DFT results

SiH₂I adsorbate on the Si termination of Mo₃Si(110) with an existing PF₃ adlayer (3.7 PF₃ nm⁻²), 1.35 nm² cell
functional: rev-vdW-DF2
shortest bond from adsorbate Si to surface Mo: 2.48 Å
shortest bond from adsorbate Si to surface Si: 2.56 Å
shortest bond from adsorbate H to surface Mo: 1.78 Å
longest Si-H bond length within the adsorbate: 1.83 Å
Si-I bond length within the adsorbate: 2.59 Å

SiI₂CH₃ on Si-terminated Mo₅Si₃(110)
functional: rev-vdW-DF2
remark: some starts fell apart, so it may be short-lived
shortest bond from adsorbate Si to surface Mo: 2.50 Å
shortest bond from adsorbate Si to surface Si: 2.85 Å
shortest bond from adsorbate I to surface Mo: 2.90 Å
C-H bond length within the adsorbate: 1.10 Å
C-Si bond length within the adsorbate: 1.89 Å
longest Si-I bond length within the adsorbate: 2.65 Å